Calculated properties

1. In4HgTe3 in P2/c: HISS density of states within about 0.4 eV of the Fermi level 0.281 states/eV per atom
2. BeCd3S2Te2 in R3m, (11-20) surface, 8.4 Å film: SevenNet-l3i5 (machine-learned potential) surface energy 0.2 J/m²
3. Sc4Ag2InAl in R-3m, neutral silver-on-scandium antisite defect (next to 4 Ag, 3 Al, 1 In and 6 Sc), supercell size: 32 atoms, reference: pure elements: r²SCAN+SOC (remark: doubtful: it includes the strain energy of another functional's geometry) formation energy 1.0 eV
4. beta-Mn3Al9Si: r²SCAN+rVV10 formation energy -0.3 eV per atom
5. LuH2Br in R-3m: rev-vdW-DF2 theoretical band gap 1.4 eV
6. Sn2NiF6 in P-3, isolated sheet, 1 layer thick: r²SCAN+rVV10 ionization potential 7.0 eV
7. Hf3Zr3CN3 in P1, tantalum substituting for zirconium (next to 2 C and 4 N), 1 in every 9 substituted: vdW-DF-cx (remark: doubtful: it includes the strain energy of another functional's geometry) substitution energy 1.2 eV
8. Ni3Se4O10Cl2 in C2/m, iron substituting for nickel (site 1 of 2), doped with 16.7% iron: HSE06 hybrid DFT (remark: not the ground state) lattice constant a 7.351 Å, lattice constant b 13.92 Å, lattice constant c 5.850 Å, mean distance from the doped site to its 4 nearest neighbours 2.147 Å, change in volume per atom 1.172 %